DFT results

Crystal  Symmetry  Method  Result
KLiS2O7  P-1  DFT (r2SCAN)  minimum S–O interatomic distance 1.43 Å; minimum Li–O interatomic distance 2.00 Å; minimum K–O interatomic distance 2.76 Å
N1 Sc1 Zr1  No. 156  DFT (r2SCAN)  interband part of Im ε(ω) at a photon energy of 3 eV 8.4; interband part of Im ε(ω) at a photon energy of 5 eV 8.0
Sr3Pt2Al9  Immm  DFT (r2SCAN)  worst-axis ρ_0λ 38.1 ×10⁻¹⁶ Ω m²
Al1 Cu8  No. 139  DFT (r2SCAN)  ε′(633 nm) -13; Im(ε) at 633 nm 4.8
NbVCAs  P-3m1  DFT (r2SCAN)  n(Nb 4d) per atom summed over filled states 4.1; mean energy of the filled niobium 4d states measured from the Fermi level -3.83 eV; n(V 3d) per atom summed over filled states 3.9; mean energy of the filled vanadium 3d states measured from the Fermi level -2.84 eV; n(C 2p) per atom summed over filled states 3.3; mean energy of the filled carbon 2p states measured from the Fermi level -4.62 eV
Ir2 Si2 Zr1  No. 129  DFT (r2SCAN)  ε′(633 nm) 9.6; Im(ε) at 633 nm 14
La3 N4 Nb1  No. 31  DFT (r2SCAN)  cell volume per atom 19.3 Å3/atom
Br1 O3 Rb1 U1  No. 11  r²SCAN with spin–orbit coupling  energy separation of the spin-split valence bands 0.00 meV; VB spin-splitting coefficient α 0.00 eV Å; spin splitting Δ_CB 0.00 meV; spin-splitting strength α in the conduction band 0.00 eV Å
C1 P2 Sc5  No. 55  DFT (r2SCAN)  cell volume per atom 17.1 Å3/atom
In1 La2 Sn2  No. 127  DFT (r2SCAN)  ε′(633 nm) 1.8; Im(ε) at 633 nm 23
Al9 Ca1 Pt1  No. 194  DFT (r2SCAN)  shear elastic modulus 33.5 GPa; Young modulus 88.7 GPa; ν 0.32; calculated density 3.92 g cm⁻³; inverse volume compressibility 81.5 GPa; universal elastic anisotropy index 0.77
F12 Fr2 Li1 Mn3  No. 148  r²SCAN+U  valence-band hole effective mass within the ab plane 2.3 m₀; hole effective mass along the c axis 8.9 m₀